Task: estimate the RPBE-D3//r2SCAN+rVV10 result for CF₂ adsorption on fluorinated monoclinic HfO₂(001), bridging F coverage 7.6 nm⁻² (coverage 0.95 per nm², reacted: split into CF (on Hf and O) and F (on Hf), 1 C-F bond opened) (remark: not checked against measurements; one of several forms of this termination; the surface is metastable, as it has a lower form; other products may be lower).
Answer: reactive adsorption energy from the gas (negative if exothermic) -2.23 eV

Task: estimate the HSE06 on r2SCAN geometries result for an O atom (bonded to 3 In; 3.22 Å from the defect) at an O vacancy holding one H (charge -1; as H on metal; the missing O was bonded to 2 In and 1 Ga; nearest metals Ga at 1.9 Å, In at 2.2 Å, In at 2.5 Å, In at 3.5 Å and In at 3.7 Å) in amorphous In-Ga-Zn oxide (In:Ga:Zn = 3:1:1) (remark: such values missed their lab check; a learned potential made the glass; it may ionize in a larger cell; metals trap two of the electrons, and in HSE06 such forms are almost never as stable as charge +1).
Answer: quadrupole coupling C_Q of ¹⁷O 4.33 MHz

Task: estimate the r²SCAN result for C migration by the interstitial mechanism in hcp Ru in P63/mmc (path: the lowest for long-range travel along one line) (remark: a rival form or path lies close; the same calculation in PBEsol missed its lab check).
Answer: migration volume (positive if pressure raises the barrier) 2.1 Å³, slope of the migration barrier with tensile biaxial strain in the (001) plane -261 meV/% and slope of the migration barrier with tensile strain under uniaxial stress along [100] -96 meV/%

Q: What does PBEsol ΔSCF on r2SCAN geometries give for an aluminum–nitrogen divacancy (V_Al–V_N) in w-AlN (charge -2, atom: N with 3 Al at 1.78 to 1.80 Å, 2.1 Å from the defect) (remark: such values missed their lab check)?
A: The core-level N 1s binding-energy shift (relative to the perfect crystal) is -2.50 eV.